Simulation summary

When an O atom (bonded to 2 Ga and 1 Zn; 3.04 Å from the defect) at interstitial H (charge -1; as H on metal; nearest metals Zn at 1.7 Å, Zn at 1.7 Å, Zn at 3.2 Å, Ga at 3.3 Å and Ga at 3.3 Å) in amorphous Ga-Zn oxide (Ga:Zn = 1:1) is calculated with DFT-r2SCAN (remark: such values missed their lab check; a learned potential made the glass; usually not the lowest form at this charge), the quadrupole coupling C_Q of ¹⁷O is 5.32 MHz and the field-gradient asymmetry η is 0.59. When an O atom (bonded to 3 In; to 4 In without the defect; 3.98 Å from the defect) at interstitial H (charge -1; as a hydroxyl; nearest metals In at 2.6 Å, In at 2.7 Å, In at 2.7 Å, In at 3.0 Å and In at 3.1 Å) in amorphous In-Zn oxide (In:Zn = 5:1) is calculated with HSE06 on r2SCAN geometries (remark: such values missed their lab check; a learned potential made the glass; it may ionize in a larger cell; metals trap two of the electrons, and in HSE06 such forms are almost never as stable as charge +1; includes a lasting rearrangement of the glass), the quadrupole coupling C_Q of ¹⁷O is -3.05 MHz.